DFT results

Task: estimate the DFT-HSE06 result for CuP₂SbTi₂ (space group Pmm2, No. 25).
Answer: density of states within about 0.4 eV of the Fermi level 0.379 states/eV per atom and energy of mixing from CuTi2Sb3 and CuTi2P3 in the P-4m2 structure 98.23 meV/atom

Q: What does PBEsol+D3 give for BaCdGe₂Mg (space group F222, No. 22)?
A: The density of states within about 0.4 eV of the Fermi level is 0.362 states/eV per atom.

Q: What does HSEsol give for As₆CdGe₃Zn₂ (space group C2, No. 5)?
A: The density of states within about 0.4 eV of the Fermi level is 0.044 states/eV per atom.

Q: What does DFT-PBEsol give for AgAuNi₃Sn (space group R3m, No. 160)?
A: The density of states within about 0.4 eV of the Fermi level is 1.116 states/eV per atom and the highest zone-centre vibration of the computed cell is 319.8 cm⁻¹.

Q: What does DFT-PBEsol give for HfN₃TaZr (space group C2/c, No. 15)?
A: The density of states within about 0.4 eV of the Fermi level is 0.350 states/eV per atom and the highest zone-centre vibration of the computed cell is 583.0 cm⁻¹.

Q: What does DFT-r2SCAN give for AsGaHgTe (space group Cm, No. 8)?
A: The density of states within about 0.4 eV of the Fermi level is 0.080 states/eV per atom.

Task: estimate the HSE03 result for PtRu₂Ta (space group C2/m, No. 12).
Answer: density of states within about 0.4 eV of the Fermi level 0.521 states/eV per atom

Q: What does rev-vdW-DF2 give for MnRh₂Sn (space group I4/mmm, No. 139)?
A: The density of states within about 0.4 eV of the Fermi level is 0.350 states/eV per atom and the largest spin moment on one atom is 3.636 μB.